Formula & Symmetry & System & Method & Result \\
\hline
cubic AuBa$_2$As & Fm$\bar{3}$m & temperature: 300, mass of: Ba, mass: 226.0 & Boltzmann equation in r²SCAN+rVV10, with Ba's mass set to 226 & orientation-averaged phonon thermal conductivity at 300 K from the Boltzmann transport equation using r²SCAN and a modified mass for one element 1.02 W/(m K); r2SCAN Boltzmann-transport lattice thermal conductivity κ$_l$ along the best-conducting direction at 300 K after mass substitution on one element 1.02 W/(m K); smallest principal component of the lattice thermal conductivity tensor at 300 K from the Boltzmann transport equation with r²SCAN and a modified mass for one element 1.02 W/(m K); ratio of κ$_{ph}$ along the most conductive direction to that along the least conductive at 300 K with one element assigned a different mass (Boltzmann transport, r²SCAN meta-GGA) 1.00; κ$_{lat}$ (avg., isotopically pure, 300 K, r2SCAN-BTE, mass of one element modified) 1.02 W/(m K); average phonon linewidth-to-frequency ratio at 300 K from the r2SCAN Boltzmann transport equation with the mass of one element modified 2.61 % \\
trigonal Mg$_2$YBaLi$_3$Sb$_4$ & P3m1 & temperature: 300 & r2SCAN & lattice thermal conductivity along [001] at 300 K obtained by solving the BTE with r2SCAN force constants 2.02 W/(m K) \\